DFT results

Calculations on NiNbVO6 (C2/m) with DFT-r2SCAN yield a volume of 10.7 Å³/atom.
Calculations on Mg3BiN (P63/mmc) with DFT-r2SCAN yield a volume of 17.7 Å³/atom.